Simulation summary

Calculations on AgAuAl2S4 (space group P3m1) (superlattice with a 1 + 1 repeat) with DFT (PBEsol) yield a calculated Eg of 1.23 eV.

Calculations on IrSiP (space group Pmn2_1) with HSE06 hybrid DFT yield a calculated Eg of 0.49 eV.

Calculations on a two-dimensional structure of Ta2CSeTe (2L, parallel, top-layer Te over bottom-layer Ta) with HSE06+D3(BJ) yield a calculated Eg of 0.00 eV.

With HSE06 hybrid DFT, we obtain for InAu2Sb (space group Amm2) a calculated Eg of 0.00 eV.

With vdW-DF, we obtain for V4AlInC2 (space group P-6m2) (1 + 1 superlattice) a calculated Eg of 0.00 eV.

Calculations on Nb2Ru4TiAl (space group P4/mmm) (superlattice with a 1 + 1 repeat) with TASK yield a calculated Eg of 0.00 eV.

With HSE06 hybrid DFT, we obtain for ordered Ga2Se1.5S0.5Te (space group Cm) a calculated Eg of 2.61 eV.

Calculations on TaMoIrRh (space group Pmmm) with HSE06 hybrid DFT yield a calculated Eg of 0.00 eV.